* Cl6IP (P-42_1m, no. 113): rev-vdW-DF2 volume 30.2 Å³ per atom
* cation-ordered orthorhombic zinc titanium nitride: SG4 (remark: doubtful: it includes the strain energy of another functional's geometry) energy of formation -0.86 eV per atom
* NbS2 (P63/mmc): HSE06+D3(BJ) density of states within about 0.4 eV of the Fermi level 0.465 states/eV per atom
* Be3Hg2Se3Te2 (Cm, no. 8), uniaxial [010] strain of -1%: GLLB-SC calculated smallest direct gap 1.044 eV
* ordered AlSe0.5S0.5 (R3m, no. 160): r2SCAN+rVV10 energy of formation -0.93 eV per atom
* ordered Zr0.875Ti0.125Si (Cm, no. 8): TM density of states within about 0.4 eV of the Fermi level 0.328 states/eV per atom
* rutile tin dioxide (P4_2/mnm, no. 136): HSE06 energy of formation -1.73 eV per atom [measured: formation enthalpy -577.63 kJ/mol (tetragonal, 298 K)]
* In2TaNbO8 (P2), +2.4% biaxial strain in the (010) plane: PBEsol energy relative to the unstrained cell 11.46 meV/atom, mean in-plane stress, positive in tension 6.522 GPa